DFT results

- AlVO4 [Fd-3m, #227]: TM m_h* (harmonic average over directions) 1.407 m₀
- FeIr3Zn2 [Cmmm], neutral Zn-on-Fe antisite, 36-atom cell, from the pure elements: r2SCAN meta-GGA E_f 0.32 eV
- Hf2Mo2C3 [P-1, #2], Hf_i⁰ center, 35-atom cell: r2SCAN meta-GGA DOS within ~0.4 eV of E_F 0.374 states/eV per atom
- Ti4TaN4 [I4/m, #87], (100) face, 10.0 Å film: DFT (PBEsol) E_surf 2.55 J/m^2
- FePt5 [P-62m, #189]: r²SCAN+rVV10 calculated VBM–CBM gap 0.00 eV
- HfAuCuIn, slab model of the (110) surface, about 9 Å thick, with Zn for the outermost Cu: vdW-DF3-opt1 work function 4.53 eV
- BaCa4Te2Se3 [Cm, #8]: DFT (PBEsol) ΔE_f -1.86 eV per atom
- Fe9O10 [P-1, #2], V_O⁰ center (site 3 of 5), 38-atom cell: DFT (PBEsol) (remark: not the ground state) DOS within ~0.4 eV of E_F 0.700 states/eV per atom, electron spin polarization in an energy window around E_F -49.81 %, net μ_spin per cell 73.17 μB, maximum spin magnetic moment on a single atom 3.615 μB
- Th3P4-type Pa3As4, Sb_As center, 1 in 16: DFT (PBEsol) DOS within ~0.4 eV of E_F 1.643 states/eV per atom
- CdSn4Se5 [I4/m], (110) surface, 13.2 Å film: HISS electron affinity 3.58 eV
- Mo2SSe2Te, O_S center in a sheet, 1 in 6: HISS (remark: doubtful) electron affinity 4.10 eV
- Ti6SnSb2, slab model of the (10-10) surface, about 12 Å thick (on the ordered crystal's own axes), with Hf for the outermost Ti: r2SCAN meta-GGA (remark: doubtful: the cells may be in different spin or electronic states, so their differences needn't come from the stated change) DOS within ~0.2 eV of E_F 0.657 states/eV per atom
- Ti3SiO8 [Cm, #8], vanadium dopant on a Ti site (5-fold site), 1 in 9: r²SCAN+D3(BJ)-ATM (remark: doubtful: it includes the strain energy of another functional's geometry) energy of substitution 2.03 eV
- Sc2C [P-3m1, #164]: WC DOS within ~0.2 eV of E_F 0.923 states/eV per atom, avg. Fermi velocity v_F 2.076 10⁵ m/s
- Y3Cu2In3 [P-62m, #189]: PET-OMat-S (machine-learned potential) VRH shear modulus G 26.74 GPa, Young's modulus E in the Hill approximation 70.33 GPa, c11 94.77 GPa, c12 52.83 GPa, c13 50.14 GPa, c33 78.07 GPa
- ScTiPt [P-62m, #189]: r2SCAN meta-GGA volume 18.5 Å^3/atom
- RuInO4, slab model of the (001) surface, about 8 Å thick (on the ordered crystal's own axes): PBEsol+DMFT (remark: not the ground state) largest persistent d-electron local moment in the paramagnet 2.373 μB, largest instantaneous d-shell moment m_inst 2.691 μB
- Ba2Pt3Ga [Pmm2], neutral Ba interstitial, 24-atom cell: r2SCAN meta-GGA largest displacement magnitude among host-lattice atoms 0.904 angstrom
- KB2TaO6 [Pmn2_1, #31], V_O⁰ center (site 3 of 4), 40-atom cell, from the pure elements: r²SCAN+D3(BJ)-ATM E_f 6.03 eV
- SrAl, (11-20) film, about 9 Å thick: DFT (PBEsol) DOS within ~0.2 eV of E_F 1.081 states/eV per atom
- CrB-type TaB, (100) face, 6.5 Å film: r2SCAN meta-GGA E_surf 4.32 J/m^2
- VMnFeAl [F-43m, #216]: PET-OMat-S (machine-learned potential) ΔE_f -0.36 eV per atom
- Ti4Fe2As3 [Amm2, #38]: r²SCAN+rVV10 (remark: doubtful: it includes the strain energy of another functional's geometry) ΔE_f -0.77 eV per atom
- YWN3 [Pm, #6], P_N center (site 2 of 3), 1 in 21: r²SCAN+D3(BJ)-ATM+SOC (remark: doubtful: it includes the strain energy of another functional's geometry) energy of substitution 1.93 eV